With GGA-PBEsol, we obtain for caesium zirconium chloride (No. 164) (remark: without LO-TO splitting) a highest zone-center phonon frequency of 318 cm⁻¹.
With MACE-MPA-0 (machine-learned potential), we obtain for MnHfO₃ (No. 148) (constrained to the MnPtO₃ lattice) (remark: without LO-TO splitting) a highest zone-center phonon frequency of 644 cm⁻¹.
In experiments on Bi2O3 (β, tetragonal, P-421c) at ambient pressure, the band gap is 2.58 eV. With HSE, we obtain for alpha-Bi2O3 (P21/c) (at 15 GPa) a calculated smallest direct gap of 3.105 eV.
Calculations on rock-salt CaSe (Fm-3m) with PET-OMAD-S (machine-learned potential) yield a mean lattice thermal conductivity at 300 K of 14.70 W/(m K) and a mean lattice thermal conductivity at 300 K with a single isotope of each element of 15.84 W/(m K).
Calculations on Mg6ZnSi (Pm-3) with r²SCAN yield a formation energy of 0.04 eV per atom.
Calculations on PtZn2 (I4/mmm) (on the lattice of PtAu2) with rMS-RPBEl yield a density of states within about 0.2 eV of the Fermi level of 0.339 states/eV per atom.
Calculations on AgCdInSe3 (Cm) with GGA-PBEsol yield a formation energy of -0.42 eV per atom.
With r²SCAN, we obtain for In₄Ga₃P₇ (No. 160) (constrained to the In₄Ga₃As₇ lattice) a mean distance to the nearest neighbour of 2.520 Å and a mean distance from the P site to its 4 nearest neighbours of 2.568 Å.
With HSE, we obtain for gadolinium disilicate (No. 12) (under an applied pressure of 10 GPa) a lowest optical phonon at the zone centre (negative if imaginary) of 70.01 cm⁻¹.
With WC, we obtain for BaLaPd₂P₂ (No. 164) a density of states within about 0.2 eV of the Fermi level of 0.264 states/eV per atom.
Calculations on In₄BAs₂PSb₂ (No. 8) (-2.4% (001) biaxial strain, out-of-plane dimension fixed) with GGA-PBEsol (remark: without LO-TO splitting) yield a highest zone-center phonon frequency of 601 cm⁻¹.
With HSE, we obtain for RbKAuP (No. 11) a volume of 30.2 Å³ per atom.
With PET-MAD-S 1.6+D3(BJ) (machine-learned potential), we obtain for Cd₃SSe₂ (No. 44) a volume of 27.2 Å³ per atom.
With r²SCAN0, we obtain for Li₄BaN₂ (No. 141) a calculated smallest direct gap of 2.854 eV.
Calculations on Mo₄C₂SiGe (No. 187) with PET-OMat-S (machine-learned potential) yield a lowest optical phonon at the zone centre (negative if imaginary) of 82.48 cm⁻¹.
With WC, we obtain for orthorhombic zinc tin nitride (No. 33) a calculated band gap of 0.22 eV.
With GGA-PBEsol, we obtain for Ti₃Ir₂Pt (No. 123) (+1.2% (001) biaxial strain) a volume of 15.0 Å³ per atom.
Calculations on calcium indium oxide (No. 63) (+0.5% (100) biaxial strain) with SevenNet-l3i5+D3(BJ) (machine-learned potential) yield an energy relative to the unstrained cell of 0.569 meV/atom and a mean in-plane stress, positive in tension of 1.406 GPa.
With PET-OMat-S (machine-learned potential), we obtain for Ca₂La₄Pd₅Pt (No. 139) a bulk modulus of 59 GPa.
With PET-MAD-S 1.6 (machine-learned potential), we obtain for In₆AlAs₆P (No. 160) a lowest optical phonon at the zone centre (negative if imaginary) of 25.68 cm⁻¹, a mean lattice thermal conductivity at 300 K of 15.15 W/(m K), a lattice thermal conductivity across the c axis at 300 K of 16.50 W/(m K), a lattice thermal conductivity along the c axis at 300 K of 12.46 W/(m K) and a mean lattice thermal conductivity at 300 K with a single isotope of each element of 15.17 W/(m K).
Calculations on Al₃P₂As (No. 119) with SCAN+rVV10 yield a formation energy of -0.68 eV per atom.
With HSE, we obtain for KTlCu4Nb2S8 (Pm) a calculated band gap of 2.58 eV.
Calculations on LaTiCu₂Ga (No. 119) (constrained to the LaTiIr₂Ga lattice) with vdW-DF-cx yield a density of states within about 0.2 eV of the Fermi level of 0.892 states/eV per atom.
With PET-OMat-S (machine-learned potential), we obtain for Ru₂Ni (No. 139) a bulk modulus of 245 GPa.